Computed values

crystal; system; theory; remark; principal ¹⁷⁷Hf hyperfine value (smallest in size) [MHz]; principal ¹⁷⁷Hf hyperfine value (middle in size) [MHz]; principal ¹⁷⁷Hf hyperfine value (largest in size) [MHz]
monoclinic HfO2; substitutional Ru on the Hf site, charge -3, spin 1/2, about C1 symmetry, nucleus: Hf with 7 O at 2.07 to 2.33 Å and 1 Ru at 2.67 Å, 2.67 Å from the atom with the most spin; HSE06; "hardly checked against measurements for such a metal; this charge is never the stable one; the isotropic part lacks core polarization"; -3.47; -4.07; -4.95